First-principles data

Compound  Space group  System  Functional  Remark  Result
(001)Si/HfO2 structure  -  O atom (bonded to 3 Hf at 2.03 to 2.16 Å; 7.2 Å into the amorphous HfO2 from the interface) in a stack  r2SCAN ΔSCF on HSE06 geometries  atoms' shifts narrowly missed their lab check; one small model of the interface  O 1s CLS vs. mean BE inside a-HfO2 -0.22 eV
a-HfO2/a-InGaZnO4 stack  -  O atom (bonded to 1 Ga at 1.89 Å, 1 Zn at 1.90 Å and 2 In at 2.24 to 2.38 Å; 6.4 Å into the amorphous InGaZnO4 from the interface) in a stack  HSE06 ΔSCF  atoms' shifts narrowly missed their lab check; one small model of the interface  O 1s CLS vs. mean BE inside a-InGaZnO4 0.48 eV
bixbyite In2O3  Ia-3  Te on O's site, charge 0, atom: O with 4 In at 2.10 to 2.57 Å and 1 Te at 2.68 Å, 2.7 Å from the defect  r2SCAN ΔSCF  such values missed their lab check  O 1s core-level shift relative to the perfect crystal -0.62 eV; O 1s initial-state CLS vs. defect-free bulk -0.40 eV; final-state contribution to the O 1s core-level shift relative to the perfect crystal -0.22 eV
bare Mo(110) surface  -  O atom (bonded to C, and to Mo of the surface) of intact adsorbed tricarbonyl(1,3-cyclohexadiene)ruthenium, surface coverage 0.89 nm⁻²  RPBE ΔSCF on r2SCAN+rVV10 geometries  not checked against measurements  core-level O 1s binding-energy shift (relative to O bonded to C in gaseous Ru(chd)(CO)3, after adding the adsorbate-free surface's work function) -3.81 eV
SiO2 on Si(001) under 1.5% biaxial tension  -  O atom (bonded to 1 H at 1.04 Å and 2 Si at 1.73 Å; bonded to the added H; 4.2 Å into the amorphous SiO2 from the interface) at interstitial H (charge +1; 4.7 Å into the amorphous SiO2 from the interface) in a stack  PBEsol ΔSCF on HSE06 geometries  atoms' shifts narrowly missed their lab check; one small model of the interface  O 1s binding energy shift relative to the average inside the defect-free amorphous SiO2 2.72 eV; O 1s ΔBE (initial-state part, ref. mean BE inside a-SiO2 without the defect) 2.88 eV; O 1s binding energy shift arising from final-state effects, relative to the average line inside the amorphous SiO2 in the absence of the defect -0.16 eV
amorphous In-Ga-Zn oxide (In:Ga:Zn = 5:1:6)  -  O atom (neighbours Zn at 1.98 Å (which has 4 O), In at 2.07 Å (4 O), Zn at 2.09 Å (4 O), Zn at 2.13 Å (4 O); 2.54 Å from the defect) at an O vacancy (charge +2; the missing O was bonded to 2 In and 2 Zn; nearest metals In at 2.5 Å, Zn at 2.6 Å, Zn at 2.6 Å, Zn at 2.6 Å and In at 2.7 Å)  HSE06 ΔSCF on r2SCAN geometries  not checked against measurements; a learned potential made the glass; without the cell's charged background, about 0.2 eV higher per unit of positive charge  oxygen 1s core-level binding energy minus its mean value in the film without defects 0.74 eV
a-HfO2/a-Al2O3 stack  -  O atom (bonded to 1 Al at 1.74 Å and 2 Hf at 2.07 to 2.12 Å; 2.3 Å from the defect's centre; 0.5 Å into the amorphous Al2O3 from the interface) at an O vacancy (charge 0; 1.9 Å into the amorphous Al2O3 from the interface) in a stack  r2SCAN ΔSCF on HSE06 geometries  atoms' shifts narrowly missed their lab check; one small model of the interface  change in the same atom's O 1s binding energy on introducing the defect 0.17 eV
SiO2/4H-SiC(11-20) stack  -  O atom (bonded to 2 Si at 1.62 to 1.63 Å with an angle of 139°; 3.2 Å from the defect's centre; 3.5 Å into the amorphous SiO2 from the interface) at interstitial C (charge -1; spin moment 1 μB; 4.5 Å into the amorphous SiO2 from the interface) in a stack  r2SCAN ΔSCF on HSE06 geometries  atoms' shifts narrowly missed their lab check; one small model of the interface; the mean of any spin-split line  O 1s binding energy shift relative to the average inside the defect-free amorphous SiO2 -0.24 eV
amorphous InGaZnO4 quenched at 270 K/ps  -  O atom (neighbours Ga at 1.86 Å (which has 4 O), Ga at 2.10 Å (4 O), In at 2.16 Å (6 O), In at 2.23 Å (6 O); 2.35 Å from the defect) at interstitial H (charge -1; as H on metal; nearest metals Ga at 1.7 Å, Ga at 1.8 Å, Ga at 2.5 Å, In at 2.8 Å and Ga at 3.2 Å)  r2SCAN ΔSCF  not checked against measurements; a learned potential made the glass; usually not the lowest form at this charge; includes a lasting rearrangement of the glass; without the cell's charged background, about 0.2 eV higher per unit of positive charge  oxygen 1s core-level binding energy minus its mean value in the film without defects 0.45 eV
amorphous In-Ga-Zn oxide (In:Ga:Zn = 1:1:4)  -  O atom (neighbours Zn at 1.98 Å (which has 3 O), Zn at 1.98 Å (4 O), In at 2.09 Å (5 O), In at 2.18 Å (6 O); 2.69 Å from the defect) at an O vacancy holding two H (charge 0; as two H on metals; the missing O was bonded to 1 In and 3 Zn; nearest metals Zn at 1.9 Å, Zn at 2.1 Å, Zn at 2.3 Å, In at 2.6 Å and Zn at 3.1 Å)  r2SCAN ΔSCF  not checked against measurements; a learned potential made the glass  oxygen 1s core-level binding energy minus its mean value in the film without defects 0.45 eV
a-InGaZnO (In:Ga:Zn = 1:1:2)  -  O atom (neighbours Ga at 1.86 Å (which has 4 O), Zn at 1.93 Å (4 O), Zn at 1.98 Å (4 O), Zn at 2.27 Å (4 O); 2.73 Å from the defect) at an O vacancy (charge 0; the missing O was bonded to 1 Ga and 2 Zn; nearest metals Ga at 1.5 Å, Zn at 1.6 Å, Zn at 1.7 Å, Zn at 3.2 Å and Ga at 3.3 Å)  LAK ΔSCF on r2SCAN geometries  not checked against measurements; a learned potential made the glass  oxygen 1s core-level binding energy minus its mean value in the film without defects 0.13 eV
B4 ZnO  -  P-on-Zn substitution, charge +3, atom: O with 1 P at 1.57 Å and 1 Zn at 2.25 Å, 1.6 Å from the defect  PBEsol ΔSCF on r2SCAN geometries  such values missed their lab check  O 1s core-level shift relative to the perfect crystal 2.90 eV